NbOI2-structured monolayer NbOBr2 (relaxed from a polar start) was studied in DFT (PBEsol) (remark: the same calculation in r2SCAN+rVV10 missed its lab check), where its polar displacement of the metals along the metal-oxygen chain axis equals 0.101 Å.
Si on Nb's site at the coherent twin boundary on (112) in Nb (Im-3m) (after sliding sideways from the ideal structure) was studied in r2SCAN meta-GGA (remark: not checked against measurements; the reference site may not be converged), where its segregation energy at the site closest to the fault plane (negative = bound) equals -0.152 eV.
The vacancy–Cu complex (v_Zn–Cu_Zn) in wurtzite OZn (P63mc, no. 186) (charge 0, spin 3/2, about C1 symmetry, nucleus: O with 1 Cu at 1.94 Å and 3 Zn at 1.94 to 2.01 Å, 1.94 Å from the atom with the most spin) was studied in r²SCAN on HSE06 geometries (remark: another electronic state than HSE06's; sensitive to the k-mesh; in a test radical the isotropic part was over 25% off the all-electron value), where its ¹⁷O hyperfine coupling (Axx + Ayy + Azz)/3 equals -6.05 MHz and its A_dip(¹⁷O) (A∥ = A_iso + 2A_dip) equals 2.57 MHz.
Within r²SCAN+rVV10 on rescaled rev-vdW-DF2 geometries, Pt in place of one Cu atom 3.6 Å below the Cu(100) surface (remark: the same calculation in rev-vdW-DF2 missed its lab check on pure metals) is found to have an E_sub (Pt replacing Cu, solid Pt and Cu as references) of -0.61 eV and a solute segregation energy (zero at the corresponding site 5.4 Å deep, negative where this site is more stable) of 0.01 eV.
an added Ru atom in a-SiCN:H (H content 39 at.%) (charge 0, mean over cells) was studied in r²SCAN+rVV10 on r²SCAN geometries (remark: not checked against measurements; the glass is a bond-switching model; an electronic state is unsure; a saddle is unconfirmed; a lower path may be missing), where its barrier to diffuse 10 Å from its lowest-energy site equals 3.41 eV.
Within HSE06 hybrid DFT, Fe on Mo's site in free-standing monolayer 2H-MoTe2 (remark: such values missed their lab check) is found to have a (2+/+) thermodynamic transition level above the valence band edge of -0.32 eV, a (2+/+) thermodynamic transition level below the conduction band edge of 1.89 eV, a (+2/+1) charge transition level relative to the vacuum level of -5.53 eV, a (+/0) thermodynamic transition level above the valence band edge of 0.34 eV, a (+/0) thermodynamic transition level below the conduction band edge of 1.23 eV and a (+1/0) charge transition level relative to the vacuum level of -4.87 eV.
Within ωB97M-V/SMD//B3LYP-D4, hydrolysis of the Si–O bond in the SiO2 cluster model Si(OH)2F-OSi(OH)3 by H2O in aqueous solution (3 further explicit waters, in pure water, associative path) (remark: this method missed its lab check; in ωB97M-V/SMD it lies below a neighboring minimum, so is no barrier from that side) is found to have a ΔG of TS2 vs. separated reactants (H transfer, 25 °C) of 41.7 kJ mol⁻¹ and a ΔG‡ for H transfer via TS3 measured from the separated reactants at 25 °C of 48.1 kJ mol⁻¹.
A Zn atom (bonded to 4 O; 2.71 Å from the defect) at interstitial H (charge +1; as a hydroxyl; nearest metals In at 2.4 Å, In at 2.6 Å, In at 2.7 Å, Zn at 2.7 Å and In at 3.1 Å) in a-In–Ga–Zn–O with cation ratio In:Ga:Zn = 4:1:1 was studied in LAK on r²SCAN geometries (remark: such values missed their lab check; a learned potential made the glass), where its zinc-67 quadrupolar coupling C_Q equals -15.3 MHz.
gaseous AsMe2⁻ (singlet, anion of: dimethylarsenic) was studied in ωB97X-D3(BJ), where its Hirshfeld charge of the arsenic atom equals -0.49 e and its charge per CH3 ligand (Hirshfeld) equals -0.25 e.
*COOH → *CO + *OH on the Si-terminated (112) facet of tetragonal-phase MoSi2 was studied in rev-vdW-DF2, where its breaking C-O bond distance at the TS equals 1.67 Å, its TS imaginary mode frequency with a frozen slab (absolute value) equals 239 cm⁻¹, its net charge on the adsorbate at the saddle point (Bader partitioning) equals -0.88 e and its ZPE correction to Ea,fwd equals -0.06 eV.
CH3CHC adsorbed on the Al/Sc-terminated Al3Sc(111) surface was studied in r²SCAN+rVV10//rev-vdW-DF2 (remark: the same calculation in rev-vdW-DF2 missed its lab check), where its formation energy ΔEf with respect to gaseous CH4 and H2 equals 3.01 eV.
the first transition state for Al–O bond cleavage in Al(OH)F(H2O)-OAl(OH)2(H2O) (Al2O3 cluster model) by HF in water (3 further explicit waters, etchant at 1 mol/L, a path on which the metal first binds the new group; at this point: Al-F forms and H transfer) was studied in B3LYP-D4/C-PCM, where its r(Al–O_leaving) equals 1.808 Å, its absolute value of the imaginary frequency equals 130 cm⁻¹, its incipient Al–F bond length equals 2.715 Å and its entering group–reaction centre–leaving group angle equals 58 °.